{"formula": "a-SiO2 with a free-OH surface coverage of 1.4 groups/nm²", "case": "etch step (*O)3Si(OH) + HF(g) + HF(g) → (*O)2SiF(OH) + *OH + HF(g) (HF breaking the Si-O back bond, with a second HF as the proton's relay), Si site, reactant r(Si-O) = 1.62, 1.63, 1.65, 1.66 Å, rupture of the 1.66 Å bond, A_cell = 1.45 nm²", "xc": "RPBE//r²SCAN+rVV10", "remark": "r2SCAN+rVV10 missed its lab check on barriers; a higher saddle may lie on the way; a lower adsorbed state, with the proton already passed, may exist; one patch of a glass that a learned potential made; one site of one small amorphous model; the surface is metastable, as it has a lower form", "activation barrier (from the adsorbed state) [eV]": 0.80}
{"formula": "Σ3 (55-1)/(117)[1-10] asymmetric tilt grain boundary in fcc Cu", "xc": "LAK + Landauer transport", "remark": "the same calculation in r2SCAN missed its lab check", "specific resistance [fΩ m²]": 0.108, "mean electron reflection probability (incident from the (55-1) grain) [%]": 12.6, "mean electron reflection probability (incident from the (117) grain) [%]": 9.27, "Landauer conductance per area [×10¹⁵ S/m²]": 1.017}
{"formula": "Ir(CH2CHCH2)(CO)2* dissociation into Ir(CO)2* and CH2CHCH2* on Ir(111)", "xc": "harmonic transition-state theory on RPBE//rev-vdW-DF2", "log10 of the forward rate constant in s⁻¹ (200 °C)": 2.7, "log10 of the forward rate constant in s⁻¹ (300 °C)": 4.5, "log10 of the forward rate constant in s⁻¹ (400 °C)": 5.8, "log10 of the backward rate constant in s⁻¹ (300 °C, per site at unit coverages)": 3.1}
{"formula": "CH2NCH_ad → CH2NC_ad + H_ad on δ-Ni2Si (100) (Ni-terminated, axes b < a < c)", "xc": "harmonic transition-state theory on optB88-vdW//rev-vdW-DF2", "remark": "the same calculation in rev-vdW-DF2 missed its lab check on barriers", "log10 of the forward rate constant in s⁻¹ (200 °C)": 2.7, "log10 of the forward rate constant in s⁻¹ (300 °C)": 4.4, "log10 of the forward rate constant in s⁻¹ (400 °C)": 5.6, "log10 of the backward rate constant in s⁻¹ (300 °C, per site at unit coverages)": 4.9}
{"formula": "adlayer of RhCp on Rh(111)", "case": "surface cell area 1.57 nm²", "xc": "rev-vdW-DF2", "remark": "lies above a mixture of thinner and denser layers in rev-vdW-DF2", "work function (1.3 per nm²) [eV]": 4.25, "mean Bader charge per adsorbate (1.3 per nm²) [e]": 0.20, "work function (5.1 per nm²) [eV]": 3.92, "mean Bader charge per adsorbate (5.1 per nm²) [e]": 0.03}
{"formula": "gas-phase abstraction from AlH(CH3)2 by OH to form AlH(CH2)(CH3) and H2O", "xc": "r²SCAN-D4//ωB97X-D3(BJ)", "reaction enthalpy at 298 K [kJ/mol]": -84.4}
{"formula": "amorphous indium gallium zinc oxide with an atomic ratio of In:Ga:Zn = 2:3:1", "case": "O atom (bonded to 3 In and 1 Ga; to 2 In and 1 Ga without the defect; 2.85 Å from the defect) at an O vacancy (charge 0; the missing O was bonded to 1 In and 2 Ga; nearest metals In at 1.4 Å, Ga at 2.0 Å, Ga at 2.5 Å, Zn at 3.5 Å and Ga at 3.5 Å)", "xc": "r2SCAN meta-GGA", "remark": "not checked against measurements; a learned potential made the glass; with the core hole its sign may differ", "initial-state O 1s binding-energy shift (relative to its element's mean in the defect-free film) [eV]": -0.47, "initial-state O 1s binding-energy shift (relative to the same atom without the defect) [eV]": 0.20}
{"formula": "adsorbed CH3CH2CH2CH on Sc–Si-terminated ScSi(010) (lattice constants ordered c < a < b)", "xc": "optB88-vdW//rev-vdW-DF2", "remark": "the same calculation in rev-vdW-DF2 missed its lab check; the program warned about an electronic state", "formation energy (against CH4(g) and H2(g)) [eV]": 2.80}
{"formula": "gaseous indium triiodide (InI3)", "case": "In atom (bonded to 3 I), isolated, in vacuum", "xc": "HSE06 ΔSCF on r²SCAN+rVV10 geometries", "remark": "its lab check passed, but lacked some of these elements", "core-level In 3d5/2 binding-energy shift (relative to In bonded to 3 C in gaseous InMe3) [eV]": 1.98}
{"formula": "the Σ83 (735)[11-2] symmetric tilt grain boundary in fcc Ag", "xc": "r²SCAN + Landauer transport", "remark": "this method missed its lab check", "specific resistance [fΩ m²]": 0.219, "mean electron reflection probability [%]": 16.2, "Landauer conductance per area [×10¹⁵ S/m²]": 0.7368}
{"formula": "fluorite-type CoSi2", "case": "(Zr_Co + v_Co) complex, lowest-energy state along the hop path", "xc": "r2SCAN meta-GGA", "remark": "a rival form or path lies close; not checked against measurements", "relaxation volume [Å³]": 12.3}
{"formula": "amorphous ZrO2 with one added Cu atom", "case": "charge: +2, configurational average over supercells", "xc": "PBEsol on r²SCAN geometries", "remark": "not checked against measurements; a learned potential made the glass", "barrier to migrate 10 Å from its lowest site [eV]": 2.37}
{"formula": "the reaction SiH2Cl* → SiH2* + Cl* on Mo/Si-terminated tetragonal MoSi2(110)", "xc": "optB88-vdW//rev-vdW-DF2", "remark": "the same calculation in rev-vdW-DF2 missed its lab check", "activation barrier from the adsorbed reactant [eV]": 0.11}
{"formula": "gas-phase reaction CrO2(NMe2)2 → CrO2(NMe2) + NMe2", "xc": "a collision-limit estimate on CCSD(T)//PBE0-D3(BJ)", "remark": "not checked against measurements", "log10 of an upper bound on the high-pressure rate constant in s⁻¹ (200 °C)": -7.3, "log10 of an upper bound on the high-pressure rate constant in s⁻¹ (300 °C)": -2.5, "log10 of an upper bound on the high-pressure rate constant in s⁻¹ (400 °C)": 0.9}
{"formula": "dissociative attachment of a free electron to an isolated NS molecule producing N and S⁻", "xc": "r²SCAN-D4//ωB97X-D3(BJ)", "remark": "not checked against measurements", "thermochemical threshold energy at 0 K [eV]": 2.69}
{"formula": "splitting of a C6 chain into 2 CCC units (all species adsorbed) on the silicon-terminated (10-12) face of TaSi2", "case": "chain-C6: a chain of bare carbon atoms", "xc": "r²SCAN+rVV10//rev-vdW-DF2", "remark": "the same calculation in rev-vdW-DF2 missed its lab check; the surface itself rearranges; a much lower path may exist", "activation barrier from the adsorbed reactant [eV]": 1.60}
{"formula": "oxygen vacancy (V_O) close to the interface between amorphous Al2O3 and amorphous InGaZn4O7", "case": "0.4 Å into the amorphous Al2O3 from interface 2, total charge +1, reaction: H in the O vacancy → the vacancy + H on a nearby anion", "xc": "r2SCAN meta-GGA", "remark": "one path at one site in one model; only H's modes are counted; not checked against measurements", "zero-point correction to the forward barrier (with hydrogen) [eV]": -0.068, "zero-point correction to the forward barrier (with deuterium) [eV]": -0.048, "zero-point correction to the reverse barrier (with hydrogen) [eV]": -0.167, "zero-point correction to the reverse barrier (with deuterium) [eV]": -0.118, "zero-point correction to the reaction energy (with hydrogen) [eV]": 0.099, "zero-point correction to the reaction energy (with deuterium) [eV]": 0.070}
{"formula": "freestanding (111)-oriented monoclinic Hf0.5Zr0.5O2 (P21/c) thin film with a thickness of 6 cation layers", "case": "alternately stacked hafnium and zirconium planes, uncoated", "xc": "r²SCAN+rVV10", "remark": "not checked against measurements", "spacing between cation layers 1 and 2 (counted from the surface, mean of both faces) [Å]": 2.819, "spacing between cation layers 2 and 3 (counted from the surface, mean of both faces) [Å]": 2.830, "spacing between cation layers 3 and 4 (counted from the surface, mean of both faces) [Å]": 2.830}
{"formula": "bare (001) surface of C54-TiSi2", "case": "surface Si atom (bonded to Si and 4 Ti, and to C of the adsorbate; level with the adsorbate-free surface's top heavy atom) beside reacted hexafluorobutadiene (split into C4F3 (on Si and Ti) and 3 × F (on Ti)), surface coverage 0.64 nm⁻²", "xc": "r²SCAN ΔSCF on r²SCAN+rVV10 geometries", "remark": "its lab check passed, but had no case like this; the thin slab distorts; the surface is metastable, as it has a lower form; other products may be lower", "core-level Si 2p3/2 binding energy (from the Fermi level, calibrated to one measured line) [eV]": 99.40, "core-level Si 2p3/2 binding-energy shift (relative to the substrate's own line) [eV]": 0.43, "initial-state part of the Si 2p3/2 shift (relative to the substrate's own line) [eV]": 0.38, "final-state (screening) part of the Si 2p3/2 shift (relative to the substrate's own line) [eV]": 0.05}
{"formula": "gas-phase reaction SeMe(OMe) → SeMe + OMe", "xc": "PBE0-D3(BJ)", "remark": "not checked against measurements", "bond dissociation enthalpy at 298 K [kJ/mol]": 206.3, "reaction entropy at 298 K and 1 bar [J/(mol K)]": 150}
{"formula": "non-crystalline Al2O3 layer over a non-crystalline Si3N4 underlayer", "case": "O atom (bonded to 3 Al at 1.77 to 1.89 Å; 4.1 Å into the amorphous Al2O3 from the interface) in a stack", "xc": "PBEsol ΔSCF on HSE06 geometries", "remark": "atoms' shifts narrowly missed their lab check; one small model of the interface", "core-level O 1s binding-energy shift (relative to the mean line inside the amorphous Al2O3) [eV]": 0.07, "initial-state part of the O 1s shift (relative to the mean line inside the amorphous Al2O3) [eV]": 0.04, "final-state (screening) part of the O 1s shift (relative to the mean line inside the amorphous Al2O3) [eV]": 0.03}
{"formula": "InGaZnO4", "sg": "P2/m", "case": "(v_O + v_Zn) complex, ordered cations, at the O site with nearest neighbours 2 Ga + 2 Zn (d_avg = 1.99 Å), spin moment 1 μB in the +1 charge state and 0 μB in the 0 charge state", "xc": "HSE06 hybrid DFT", "remark": "one charge is never the lowest (negative U)", "transition level above valence band (+1/0) [eV]": 0.57, "transition level below conduction band (+1/0) [eV]": 2.45}
{"formula": "amorphous indium gallium zinc oxide with an atomic ratio of In:Ga:Zn = 5:1:3", "case": "In atom (bonded to 6 O at 2.12 to 2.41 Å), non-defective cell, melt-quench realization 3", "xc": "HSE06 on r²SCAN geometries", "remark": "such values missed their lab check, which had only other elements; a learned potential made the glass", "quadrupole coupling C_Q of ¹¹⁵In [MHz]": 165}
{"formula": "h-BN", "case": "Li_B", "xc": "G0W0 from r²SCAN + r²SCAN+rVV10 relaxation energies", "remark": "an unsure finite-size correction; the host's gap may be too narrow; not converged with the cell's size; not checked against measurements", "transition level above valence band (-1/-2) [eV]": 3.70}